* hexagonal YPdAl (P-62m): PBE electronic density of states near the Fermi level (within about 0.4 eV) 0.682 states/eV per atom
* Al5 Ta1 Ti2 (P4/mmm), tungsten incorporated on the tantalum sublattice (WTa), site fraction 1/4: PBEsol electronic density of states near the Fermi level (within about 0.4 eV) 0.518 states/eV per atom